When tetragonal O3PbSr in I4/mcm is calculated with PBEsol, the lowest zone-center optical phonon frequency (negative if imaginary) is -128.8 cm⁻¹. When rhombohedral Al2O6TiY in R32 is calculated with SevenNet-l3i5 (machine-learned potential), the lowest zone-center optical phonon frequency (negative if imaginary) is -251.5 cm⁻¹. We ran LDA on cubic PdScSn in F-43m (on the lattice of ThPdSn) and found that its lowest zone-center optical phonon frequency (negative if imaginary) is 96.62 cm⁻¹. We ran PBE on AgCuS in Cmcm (+1.5% biaxial strain in the (001) plane) and found that its lowest zone-center optical phonon frequency (negative if imaginary) is 39.83 cm⁻¹. When rock-salt TiN in Fm-3m (-2.4% uniaxial strain along [111]) is calculated with PBE, the lowest zone-center optical phonon frequency (negative if imaginary) is 515.5 cm⁻¹. We ran r2SCAN on trigonal GeSi in P-3m1 (+2.4% biaxial strain in the (11-20) plane) and found that its lowest zone-center optical phonon frequency (negative if imaginary) is 88.82 cm⁻¹. We ran PET-OMat-S (machine-learned potential) on rhombohedral AgMn4O8 in R-3m and found that its lowest zone-center optical phonon frequency (negative if imaginary) is -260.6 cm⁻¹. When Hf2TiSe6 in Immm is calculated with MACE-MPA-0 (machine-learned potential) (remark: doubtful: it relaxed to a cell whose proportions differ from the given one's by over 8%), the lowest zone-center optical phonon frequency (negative if imaginary) is 40.02 cm⁻¹. We ran PET-MAD-S 1.6 (machine-learned potential) on WZ AlAs and found that its lowest zone-center optical phonon frequency (negative if imaginary) is 76.94 cm⁻¹. We ran PET-OMat-S (machine-learned potential) on trigonal Br6Cs2HfZr in P-3m1 and found that its lowest zone-center optical phonon frequency (negative if imaginary) is -39.00 cm⁻¹. We ran PET-MAD-S 1.6 (machine-learned potential) on Ga3AlN2Sb2 in Cm and found that its lowest zone-center optical phonon frequency (negative if imaginary) is 59.37 cm⁻¹. We ran rigid-ion Morse (force field) on brookite O2Ti and found that its lowest zone-center optical phonon frequency (negative if imaginary) is 149.1 cm⁻¹. When OZn is calculated with PBEsol, the lowest zone-center optical phonon frequency (negative if imaginary) is 94.85 cm⁻¹. We ran PET-OMat-S (machine-learned potential) on hcp Os (+2% uniaxial strain along [11-20], other dimensions held) and found that its lowest zone-center optical phonon frequency (negative if imaginary) is 156.8 cm⁻¹. When a sheet of CdBr2 is calculated with r2SCAN, the lowest zone-center optical phonon frequency (negative if imaginary) is 75.24 cm⁻¹. We ran PBE+D3(BJ) on 3R-WS2 in R3m (at 0.5 GPa) and found that its lowest zone-center optical phonon frequency (negative if imaginary) is 297.5 cm⁻¹.